First-principles data

We ran r²SCAN+U+rVV10 on RbCoFe2Br8 in P1 and found that its E_f is -0.87 eV per atom.
We ran r²SCAN on tetragonal cerium mercury fluoride CeHg2F8 in I-42m and found that its energy above the ground-state hull is 29 meV atom⁻¹, its cohesive energy per atom is 3.75 eV per atom, its density is 6.80 g/cc and its ΔE_f with SOC is -2.659 eV per atom.